Computed values

Within HSE, niobium-site copper in Ba3SrNb2O9 [P-3m1] (on 1 of 4 sublattice sites) (remark: doubtful: it includes the strain energy of another functional's geometry) is found to have a substitution energy of 12.84 eV. LaY4Al5 [P4/mmm] was studied in PET-OMat-S (machine-learned potential), where its formation energy equals -0.41 eV/atom. Au substituting for Ta (site 1 of 2) in TaSe3 [P21/m] (1 in 12) was studied in HSE (remark: doubtful: it includes the strain energy of another functional's geometry), where its substitution energy equals 5.36 eV. Pt4Pd3Sb [I4/mmm] was studied in HSE, where its calculated band gap equals 0.00 eV. A neutral gallium antisite on the copper site in Ir4CuGa3 [I4/mmm] (32-site supercell) was studied in HSE, where its density of states within about 0.4 eV of the Fermi level equals 0.179 states/eV per atom. Within LDA, a neutral Sr vacancy in BaSrPdAg [F-43m] (32-atom cell, from the pure elements) (remark: doubtful: it includes the strain energy of another functional's geometry) is found to have a formation energy of 1.86 eV. MnFe5CoGe [Pm] was studied in MACE-MPA-0 (machine-learned potential), where its bulk modulus equals 169 GPa. Carbon-site silicon (site 1 of 2) in TaNb2C3 [C2/m] (on 1 of 18 sublattice sites) was studied in r2SCAN+rVV10, where its density of states within about 0.4 eV of the Fermi level equals 0.332 states/eV per atom. The (110) surface of V5WRu4 [P4/mmm] (8.5 Å slab) was studied in r2SCAN+SOC, where its work function equals 4.76 eV. Sn substituting for S in CuCNS [P63mc] (1 in 8) was studied in r2SCAN+D3(BJ)-ATM (remark: doubtful), where its net spin moment of the cell equals 0.250 μB and its largest spin moment on one atom equals 0.025 μB. Within GGA-PBEsol, LaBiO4 [C2/c] is found to have a bulk modulus of 119 GPa. Within SevenNet-0 (machine-learned potential), the (001) surface of TlFeBr3 [Pnma] (15.1 Å slab) is found to have a surface energy of 0.06 J/m2. Bromine-site iodine in a sheet of C3NH5Br (on 1 of 4 sublattice sites) was studied in GAM (remark: doubtful), where its ionization energy equals 6.28 eV. Germanium-site antimony in CdGePAs [C2] (on 1 of 10 sublattice sites) was studied in GGA-PBEsol (remark: doubtful), where its substitution energy equals 1.06 eV. NbVMo3 [Cmcm] was studied in GGA-PBEsol, where its bulk modulus equals 244 GPa. Within AM05, Sn substituting for Al in AgAlS2 [P3m1] (1 in 9) (remark: doubtful: it includes the strain energy of another functional's geometry) is found to have a substitution energy of 2.36 eV.